Calculated properties

Q: What does PET-OMat-S (machine-learned potential) give for Ag1 As2 Pd1 Sr1 [P4/nmm]?
A: The shear modulus (Hill average) is 25.56 GPa, the Young's modulus (Hill average) is 68.68 GPa, the elastic constant C11 is 108.6 GPa, the elastic constant C12 is 47.51 GPa, the elastic constant C13 is 59.71 GPa and the elastic constant C33 is 107.6 GPa.

Task: estimate the MACE-MPA-0 (machine-learned potential) result for Al3 Fe1 Si2 Ti3 [P-62m].
Answer: shear modulus (Hill average) 69.24 GPa, Young's modulus (Hill average) 178.3 GPa, elastic constant C11 207.9 GPa, elastic constant C12 91.05 GPa, elastic constant C13 113.3 GPa and elastic constant C33 207.4 GPa

Task: estimate the PBEsol result for Mg3 S1 Se2 [Cm].
Answer: shear modulus (Hill average) 15.99 GPa, Young's modulus (Hill average) 43.44 GPa, Poisson's ratio (Hill average) 0.358, longitudinal speed of sound in a polycrystal 4.975 km/s, transverse speed of sound in a polycrystal 2.339 km/s and elastic Debye temperature 268.4 K

Task: estimate the PBEsol result for Hg3 S1 Se2 [Cmc21].
Answer: shear modulus (Hill average) 14.39 GPa, Young's modulus (Hill average) 39.63 GPa, Poisson's ratio (Hill average) 0.377, longitudinal speed of sound in a polycrystal 3.042 km/s, transverse speed of sound in a polycrystal 1.351 km/s and elastic Debye temperature 149.9 K

Task: estimate the SevenNet-l3i5 (machine-learned potential) result for Cu4 Hf2 Ni3 [C2/m].
Answer: shear modulus (Hill average) 52.86 GPa, Young's modulus (Hill average) 143.6 GPa, Poisson's ratio (Hill average) 0.359, longitudinal speed of sound in a polycrystal 4.648 km/s, transverse speed of sound in a polycrystal 2.181 km/s and elastic Debye temperature 310.3 K

Q: What does PET-OMat-S+D3(BJ) (machine-learned potential) give for Ag3 Al1 Ga2 Se6 [I-4]?
A: The shear modulus (Hill average) is 12.97 GPa, the Young's modulus (Hill average) is 36.18 GPa, the elastic constant C11 is 73.78 GPa, the elastic constant C12 is 52.60 GPa, the elastic constant C13 is 50.83 GPa and the elastic constant C33 is 61.79 GPa.

Task: estimate the PET-OMAD-S (machine-learned potential) result for Zr3Nb3Pt2 [R32].
Answer: shear modulus (Hill average) 68.86 GPa, Young's modulus (Hill average) 180.8 GPa, highest zone-centre vibration of the computed cell 252.2 cm⁻¹, energy of mixing from Nb3Pt and Zr3Pt in the Pm-3n structure 5.661 meV/atom, Poisson's ratio (Hill average) 0.313 and longitudinal speed of sound in a polycrystal 4.837 km/s

Task: estimate the MACE-MPA-0 (machine-learned potential) result for C1 Hf1 S1 Zr1 [R3m].
Answer: shear modulus (Hill average) 104.6 GPa, Young's modulus (Hill average) 261.5 GPa, elastic constant C11 336.1 GPa, elastic constant C12 110.0 GPa, elastic constant C13 96.40 GPa and elastic constant C33 292.6 GPa